[r²SCAN] Cs2TeO3 [P321]: net spin moment = 0.00 Bohr magnetons per atom
[DD-RSH-CAM with spin-orbit coupling] rhombohedral Cd2Sr3As2Se2 [R-3m]: calculated band gap = 1.83 eV
[r²SCAN] K3PtO4 [Pnnm], (011) surface (remark: perhaps lowered by a distortion): γ_surf = 0.22 J/m^2
[r2SCAN+rVV10] MgZn7Se8 [F-43m]: E_f = -0.90 eV per atom
[r²SCAN] Ba3ZnO4 [Pmc21]: ρ_calc = 5.91 g/cc, formation energy with respect to competing phases = 55 meV atom⁻¹, cohesive energy = 4.85 eV per atom
[r²SCAN] orthorhombic Lu2Ba2Se5 [Cmc2_1]: B_0 = 41 GPa
[HSE] trigonal Li2Ge3Te2O13 [P-3]: calculated min. direct gap = 3.92 eV, calculated energy gap including spin-orbit interaction = 3.87 eV
[LAK] tetragonal Cd4Ca13O17 [P4/mmm]: volume per atom = 14.7 Å^3/atom
[r2SCAN+rVV10] tetragonal RhNiAs(111) [P4/nmm], no spin: γ_surf = 1.70 J/m^2
[r²SCAN] α-Li2O: calculated min. direct gap = 6.21 eV
[r²SCAN] InGaAs2 [Pmc21]: ρ_calc = 5.44 g/cc, formation energy with respect to competing phases = 25 meV atom⁻¹, cohesive energy = 3.14 eV per atom
[r²SCAN] cubic ZrSc3C3 [I4_132]: B_0 = 126 GPa
[r²SCAN] monoclinic ordered Mg0.75Zn0.25O [Cm]: net spin moment = 0.00 Bohr magnetons per atom
[r²SCAN] cubic Hf2BO(111) [Fd-3m]: γ_surf = 2.02 J/m^2
[derived from a search for surface states (r2SCAN+rVV10)] monoclinic AlIn3Tl4S8 [Cc]: bulk bandgap retention at the surface with a semilocal functional = 100 %
[HSE] monoclinic ZrMgHo2O6 [P2_1/c] (remark: 4f moments left out): net spin moment = 0.00 Bohr magnetons per atom
[r2SCAN+rVV10] rhombohedral Pd4Lu3 [R-3]: net spin moment = 0.00 Bohr magnetons per atom
[r²SCAN] Ca23HgSb8(BO3)8 [P-6m2], (11-22) surface (remark: perhaps lowered by a distortion): γ_surf = 1.11 J/m^2
[HSE] cubic Al16Zn7PbO32 [P-43m]: calculated band gap = 3.64 eV
[HSE] β-Si3N4: calculated band gap = 5.79 eV [experimental value: Si3N4 (amorphous): band gap = 5.0 eV (298 K)]
[r²SCAN] monoclinic Ti6KO4N4 [P2_1/m]: net spin moment = 0.00 Bohr magnetons per atom
[r²SCAN] cubic Mn5As4 [P-43m]: net spin moment = 1.44 Bohr magnetons per atom
[HSE] SiC [P3]: calculated min. direct gap = 3.29 eV [experimental value: SiC (3C, F-43m): smallest direct gap = 6.0 eV (298 K)]
[r²SCAN] rhombohedral Sn2TlCd2Ni6 [R-3m]: E_f = -0.06 eV per atom